When MnAlSi in Pnma is calculated with PET-OMat-S (machine-learned potential) (remark: without LO-TO splitting), the top zone-centre optical mode is 503 cm^-1.
We ran DFT-PBEsol on Sc₂BiO in P4/nmm (remark: without LO-TO splitting) and found that its top zone-centre optical mode is 428 cm^-1.
When YTaO₄ in Pmn2₁ is calculated with MACE-MPA-0 (machine-learned potential) (remark: without LO-TO splitting), the top zone-centre optical mode is 778 cm^-1. As measured, YTaO4 (M fergusonite (monoclinic)) has a highest zone-centre phonon of 825 cm⁻¹ (Raman-active modes only, Raman spectroscopy).
When Ta₄Mo₃ in R3m is calculated with DFT-PBEsol (remark: without LO-TO splitting), the top zone-centre optical mode is 223 cm^-1.